DFT results

We ran r²SCAN+rVV10 on the orthorhombic NbI2Cl2(013) surface (#71) and found that its surface energy is 0.16 J/m².
We ran DFT-r2SCAN on the hexagonal Bi7Rh12Sr2(11-20) surface (#174) and found that its surface energy is 1.01 J/m².
We ran DFT-r2SCAN on the monoclinic SnHgCu2SeS3(100) surface (#8) and found that its surface energy is 0.42 J/m².
When the monoclinic Cr2MgSe4(001) surface (#12) is calculated with DFT-r2SCAN, the surface energy is 0.41 J/m².